Calculated properties

(101)-oriented α-cristobalite SiO2 with a single-silanol surface concentration of 4.9 × 10¹⁴ cm⁻², W atom (bonded to 5 Cl, and to O of the surface) of intact adsorbed WCl5, at a coverage of 0.61/nm² | r²SCAN ΔSCF on r²SCAN+rVV10 geometries (remark: not checked against measurements; about the mean of a spin-split line; less sure for a transition metal in a compound) | core-level W 4f7/2 binding-energy shift (relative to W bonded to 6 F in gaseous WF6): -4.84 eV | initial-state part of the W 4f7/2 shift (relative to W bonded to 6 F in gaseous WF6): -2.89 eV | final-state (screening) part of the W 4f7/2 shift (relative to W bonded to 6 F in gaseous WF6): -1.95 eV